At the HSE06-D3(BJ)//r²SCAN+rVV10 level, the reaction Al(CH3)3(g) → Al(CH3)2* + CH3* (dissociative adsorption; Al(CH3)2 goes to the Si rest atom and CH3 to the Si adatom) at an adatom and the nearest rest atom (bare Si and bare Si) on clean Si(111)-2×2 with adatoms (1.54 nm² cell) (remark: r2SCAN+rVV10 missed its lab check on barriers) shows an activation barrier (from the adsorbed state) of 0.18 eV, a transition-state energy (relative to the separated reactants) of -1.09 eV and a reverse barrier of 1.49 eV.
At the RPBE at r²SCAN's lattice level, the complex formed by a vanadium dopant on a Si site and a C interstitial in 4H-carborundum (4H polytype, charge +3, Cs symmetry, local vibrational mode: the highest of 4, an asymmetric C-C-C stretch) shows a harmonic wavenumber of 1380 cm-1.
At the PBEsol (partly with r²SCAN force constants) + T-matrix and Boltzmann transport level, a Ta dopant on an In site (TaIn) in wurtzite indium(III) nitride in P63mc (defects of charge +2, no scattering by free electrons or holes, mean over crystal directions) (remark: the same calculation in r2SCAN missed its lab check on dopants that give free carriers; the defect's scattering is probably a little low; from a small supercell, whose images affect the defect strongly; the host's gap nearly or wholly closes in this functional) shows a lattice thermal conductivity at 300 K (1e17 defects/cm³) of 112 W/(m K), a lattice thermal conductivity at 300 K (1e18 defects/cm³) of 111 W/(m K), a lattice thermal conductivity at 300 K (1e19 defects/cm³) of 103 W/(m K), a lattice thermal conductivity at 300 K (1e20 defects/cm³) of 67.3 W/(m K) and a lattice thermal conductivity at 300 K (1e21 defects/cm³) of 26.0 W/(m K).
According to RPBE//r²SCAN+rVV10, the reaction O-ZrI3* + H2O → O-ZrI2(OH)* + HI (co-reactant's ligand exchange; following O-H* + ZrI4 → O-ZrI3* + HI; the grafted Zr is bonded to one O and one OH of the surface) on (101)-oriented alpha-cristobalite SiO2 with a silanol number of 4.9 OH/nm2 (all single silanols) (lateral cell size 1.63 nm²) (remark: r2SCAN+rVV10 missed its lab check on barriers) has an activation barrier (from the adsorbed state) of 1.29 eV, a transition-state energy (relative to the separated reactants) of 0.55 eV, a reverse barrier (from the adsorbed products) of 0.70 eV and an overall barrier (largest rise from any state to a later one, desorption included) of 1.29 eV.